1. O vacancy near the amorphous HfO$_2$/amorphous In$_2$O$_3$ interface, 6.5 Å into the amorphous In2O3 from interface 1, total charge 0, reaction: the O vacancy + H2 → 2 H on its cations: r²SCAN+rVV10 (remark: one path at one site in one model; more than one step, with one saddle converged; not checked against measurements) energy of the transition state relative to the neutral site alone and H2 in the gas 1.09 eV